First-principles data

With r2SCAN+rVV10 on r2SCAN geometries, we obtain for cleavage along a (10-10) plane doped with Mg at Al sites in AlN (P63mc) (wurtzite, 1.62 Mg atoms/nm² (1 per 4 primitive surface cells), charge-neutral supercell, cleaved across an interlayer spacing of 1.79 Å, both faces terminated by Al and N) (remark: not checked against measurements) a change in work of separation per Mg solute atom vs. the undoped crystal, without surface relaxation of -1.87 eV, a peak cohesive stress in unrelaxed cleavage, approximated by the stress at r2SCAN's peak-stress opening of 42.2 GPa and a relative shift of the maximum traction from the pure-crystal value, estimated at the opening of maximum traction in r2SCAN of -6.9 %.

Calculations on cleavage through a sheet of Mg on Co sites in the (0001) plane of Co (P63/mmc) (4.78 Mg per nm² or 1 per 4 primitive cells of the plane, neutral cell, cut between atomic planes 1.98 Å apart) with RPBE on rescaled PBEsol geometries (remark: not checked against measurements) yield a change in work of separation per Mg solute atom vs. the undoped crystal, without surface relaxation of -0.54 eV, a rigid-block cohesive strength estimated at the separation of maximum traction in PBEsol of 25.7 GPa and a relative change in cohesive strength vs. the pure crystal (estimated at the separation where the PBEsol traction peaks) of -11.1 %.